Simulation summary

crystal & symmetry & case & functional & remark & result \\
\hline
RbKCl2 & P4/mmm & -1.6% uniaxial strain along [001] & PBE0 & - & calculated energy band gap 6.85 eV \\
trigonal WNbSSe3 & P3m1 & - & PBE+D3(BJ) & - & average volume per atom 19.8 Å³/atom \\
orthorhombic GeSi3C3Sn & Pmm2 & -3% uniaxial strain along [100] & DFT (PBE) & - & mean density of states in a window of roughly ±0.2 eV centred on EF 0.161 states/eV per atom; applied uniaxial stress (σ > 0 for tension) -7.951 GPa \\
MoSeTe & P-6m2 & - & rev-vdW-DF2 & without LO-TO splitting & highest phonon wavenumber at q = 0 (without LO–TO splitting) 330 cm-1 \\